Simulation summary

an adsorbed Co monomer on Cl-modified Cu(111) (¼ ML Cl) was studied in r²SCAN+rVV10 (remark: not checked against measurements; the search for paths was incomplete; the added element's arrangement is assumed), where its hopping diffusion barrier E_hop along the lowest-barrier direction equals 0.179 eV.
one adsorbed Bi atom on the bare (100) surface of TiC was studied in RPBE (remark: the same calculation in r2SCAN+rVV10 missed its lab check on barriers), where its hopping diffusion barrier E_hop along the lowest-barrier direction equals 0.202 eV.
Within RPBE, a single ruthenium adatom on gold (111) subjected to 1.5% in-plane biaxial compression (remark: not checked against measurements) is found to have a hopping diffusion barrier E_hop along the lowest-barrier direction of 0.057 eV.
Within r²SCAN+rVV10, a single tungsten adatom on Ru(0001) whose surface layer is a quarter Pt (remark: not checked against measurements; the added element's arrangement is assumed) is found to have a hopping diffusion barrier E_hop along the lowest-barrier direction of 1.327 eV.
Within RPBE, an isolated Ta adatom on Al(111) under 1.5% biaxial tensile strain (remark: not checked against measurements; the adatom is metastable, as it's lower once it enters or rearranges the surface) is found to have a hopping diffusion barrier E_hop along the lowest-barrier direction of 0.248 eV and an exchange diffusion barrier with a surface atom of 0.096 eV.
a single Si adatom on monolayer 1T-ZrS2 was studied in r²SCAN+rVV10 (remark: this method missed its lab check on barriers; may depend on the cell and k-mesh), where its hopping diffusion barrier E_hop along the lowest-barrier direction equals 0.565 eV.
Na₁ on bare anatase TiO2(101) was studied in HSE06//r²SCAN+rVV10 (remark: the same calculation in r2SCAN+rVV10 missed its lab check on barriers; the program warned about an electronic state), where its hopping diffusion barrier E_hop along the lowest-barrier direction equals 0.604 eV and its E_a for hopping along the second-fastest diffusion direction equals 1.030 eV.
a single In adatom on Ni(100) was studied in r²SCAN+rVV10 (remark: this method missed its lab check on barriers), where its hopping diffusion barrier E_hop along the lowest-barrier direction equals 0.322 eV.
Within RPBE, an isolated Zr adatom on Rh(111) (remark: the same calculation in r2SCAN+rVV10 missed its lab check on barriers) is found to have a hopping diffusion barrier E_hop along the lowest-barrier direction of 0.273 eV.
Within DFT-PBEsol, an isolated Au adatom on Ir(111) under 1.5% biaxial tensile strain (remark: not checked against measurements) is found to have a hopping diffusion barrier E_hop along the lowest-barrier direction of 0.185 eV.
a single Mo adatom on monolayer WSe2 under 1.5% of biaxial tension was studied in HSE06//r²SCAN+rVV10 (remark: the same calculation in r2SCAN+rVV10 missed its lab check on barriers), where its hopping diffusion barrier E_hop along the lowest-barrier direction equals 0.035 eV.
one adsorbed Si atom on the bare (100) surface of ZrN was studied in rev-vdW-DF2 (remark: the same calculation in r2SCAN+rVV10 missed its lab check on barriers; the program warned about an electronic state), where its hopping diffusion barrier E_hop along the lowest-barrier direction equals 1.808 eV.
an isolated Al adatom on V(110) was studied in DFT-PBEsol (remark: the same calculation in r2SCAN+rVV10 missed its lab check on barriers), where its hopping diffusion barrier E_hop along the lowest-barrier direction equals 0.066 eV.
an isolated Ge atom adsorbed on diamond(111) capped by a full monolayer of H, one per top C atom was studied in r²SCAN+rVV10 (remark: this method missed its lab check on barriers), where its hopping diffusion barrier E_hop along the lowest-barrier direction equals 0.069 eV.
Within HSE06//r²SCAN+rVV10, one adsorbed Ti atom on the bare (110) surface of InAs (remark: the same calculation in r2SCAN+rVV10 missed its lab check on barriers; the adatom is metastable, as it's lower once it enters or rearranges the surface; it may sink or react before it hops; it lies within the top layers, so is no ordinary adatom; functionals disagree on its spin) is found to have a hopping diffusion barrier E_hop along the lowest-barrier direction of 1.280 eV.
a single manganese adatom on tungsten (110) subjected to 1.5% in-plane biaxial compression was studied in DFT-PBEsol (remark: not checked against measurements), where its hopping diffusion barrier E_hop along the lowest-barrier direction equals 0.417 eV.